formula, system, method, remark, infrared band strength per cell for out-of-plane polarisation [km/mol]
H-terminated Si(100)-(2×1) (one H per dimer atom), "band of the skeletal bend at CH bonded to two C and Ru (mixed with the antisymmetric Ru-C stretch of CH bonded to two C and Ru; 2 modes per cell) at the reacting site after the step Si-H* + RuCp2 → Si-Ru(C5H5)* + CpH, in-plane cell area of 1.2 nm²", rev-vdW-DF2, not checked against measurements; the product may have lower forms, 0.9
alpha-cristobalite SiO2 (101) surface carrying 4.9 × 10¹⁴ single silanols/cm², "band of the antisymmetric deformation of CH3 bonded to Si (4 modes per cell) at the reacting site after the step O-H* + SiMe3Cl → O-SiMe2Cl* + CH4, in-plane cell area of 1.6 nm²", r2SCAN+rVV10, not checked against measurements; the product may have lower forms, 8.6